r2SCAN+rVV10 run on Cmcm TiSi2(010) on P-4m2 AlGaAs2(001) [zincblende (100)] (remark: this method failed a lab check: work of separation) finished: work of separation = 1.85 J/m²
r2SCAN+rVV10 run on scheelite-type SrZnF4 (101) with a rutile RuO2 (101) overlayer finished: shortest distance across = 1.95 Å, interface dipole = 0.32 eV
dielectric-dependent PBE0 run on a-AlO1.09N0.27/ML MoSe2 (remark: a learned potential made the glass; this method failed its lab check) finished: calculated insulator gap = 5.926 eV
r2SCAN+rVV10 run on Fm-3m VN(100) on Fm-3m SnF3(100) (remark: this method failed a lab check: work of separation) finished: work of separation = 0.65 J/m²
r2SCAN+rVV10 run on rhombohedral SrCN2 (01-12) with a cubic LaPt2 (110) overlayer finished: shortest distance across = 2.18 Å, interface dipole = 1.02 eV
r2SCAN+rVV10 with HSE06 band edges run on hexagonal GaS (0001)/tetragonal Ca2ZnN2 (001) interface finished: valence offset (film less substrate) = -1.59 eV, conduction offset (film less substrate) = -0.91 eV
r2SCAN meta-GGA run on amorphous ZrO2 on Ge (remark: a learned potential made the glass; this method failed its lab check) finished: insulator density = 5.262 g/cm³, insulator's optical permittivity = 4.525
r2SCAN+rVV10 with HSE06 band edges run on hcp Lu (10-10)/tetragonal AlInP2 (100) [zincblende (110)] interface (remark: this method failed a lab check: a barrier's change between two metals on one substrate) finished: electron barrier = 0.91 eV, hole barrier = 1.28 eV
r2SCAN with HSE06 band edges run on TaCo2Ga–AlN (0001) interface (remark: this method failed its lab check) finished: electron barrier = 2.40 eV, hole barrier = 3.21 eV
r2SCAN+rVV10 run on orthorhombic MgSiN2 (010) with a monoclinic Ta2O5 (100) overlayer finished: work of separation = 2.66 J/m², shortest distance across = 1.70 Å, interface dipole = 1.78 eV
r2SCAN with HSE06 band edges run on Pd2Ge–AlAs (110) interface (remark: this method failed a lab check: a barrier's change between two contacts on one III–V crystal; this method failed a lab check: a barrier's change between two nitrides or other such compounds on Si or Ge) finished: electron barrier = 1.01 eV, hole barrier = 0.98 eV
r2SCAN with HSE06 band edges run on Ca–CdTe (110) interface (remark: this method failed a lab check: a barrier's change between two contacts on one III–V crystal; this method failed a lab check: a barrier's change between two nitrides or other such compounds on Si or Ge) finished: electron barrier = 0.18 eV, hole barrier = 1.07 eV